First-principles data

Task: estimate the transition-state theory on optB88-vdW//r2SCAN+rVV10 result for RuO4 adsorbed on a full inhibitor layer of butyl(dimethylamino)dimethylsilane (bound by SiMe2(nBu)(NMe2) + H* → SiC6H15* + C2H7N; 2.1 per nm²), less one molecule per cell, on amorphous SiO2 with 4.1 OH/nm² (A = 1.45 nm² per cell) (remark: not checked against measurements; one patch of a glass that a learned potential made; the slab has a lower form; with estimated vibrations).
Answer: molecular desorption activation energy from the local Arrhenius slope at 250 °C 0.47 eV, 150 °C rate constant for desorption as the intact molecule, as log10(k/s⁻¹) 9.8, 250 °C rate constant for desorption as the intact molecule, as log10(k/s⁻¹) 10.9 and 350 °C rate constant for desorption as the intact molecule, as log10(k/s⁻¹) 11.6

Q: What does transition-state theory on HSE06-D3(BJ)//r2SCAN+rVV10 give for hexanethiol adsorbed on a-Si3N4 with 4.3 NH2/nm² and 4.3 NH/nm² (A = 1.16 nm² per cell) (remark: not checked against measurements; one patch of a glass that a learned potential made; the slab has a lower form)?
A: The molecular desorption activation energy from the local Arrhenius slope at 250 °C is 0.92 eV, the 150 °C rate constant for desorption as the intact molecule, as log10(k/s⁻¹) is 6.9, the 250 °C rate constant for desorption as the intact molecule, as log10(k/s⁻¹) is 9.0, the 350 °C rate constant for desorption as the intact molecule, as log10(k/s⁻¹) is 10.4 and the 450 °C rate constant for desorption as the intact molecule, as log10(k/s⁻¹) is 11.4.

Q: What does transition-state theory on rev-vdW-DF2//r2SCAN+rVV10 give for MoF6 adsorbed on a full inhibitor layer of butanethiol (bound by BuSH → C4H9* + S* + ½ H2; 2.7 per nm²) on bare W(110) (1.48 nm² cell) (remark: not checked against measurements; the inhibitors move aside, over an unknown barrier; with estimated vibrations)?
A: The molecular desorption activation energy from the local Arrhenius slope at 400 °C is 1.51 eV, the 250 °C rate constant for desorption as the intact molecule, as log10(k/s⁻¹) is 2.0, the 400 °C rate constant for desorption as the intact molecule, as log10(k/s⁻¹) is 5.3 and the 550 °C rate constant for desorption as the intact molecule, as log10(k/s⁻¹) is 7.3.